Compound, Symmetry, Case, Functional, Isotropic average of the electron mobility at T = 300 K [cm2/V·s], Electron mobility along the stress direction at 300 K [cm2/V·s], Average electron mobility perpendicular to the stress at 300 K [cm2/V·s]
B2PSb, R3m, +1.5% uniaxial strain along [0001], PBEsol on HSE06 bands + spin-orbit coupling, 514.5, 632.4, 455.6